DFT results

r2SCAN predicts that an As substitutional on O (As_O) in orthorhombic lead zirconate (PbZrO3) in Pbam (4e Wyckoff site with mixed coordination by zirconium (2) and lead (2), ⟨d⟩ = 2.33 Å over all neighbours) has a unpaired electrons (charge +7) of 0.0, a unpaired electrons (charge +5) of 0.0, a unpaired electrons (charge +4) of 1, a unpaired electrons (charge +3) of 0.0 and a unpaired electrons (charge -1) of 0.0.
r2SCAN gives Sr on Ge's site in rutile GeO2 in P42/mnm a unpaired electrons (charge -1) of 1 and a unpaired electrons (charge -2) of 0.0.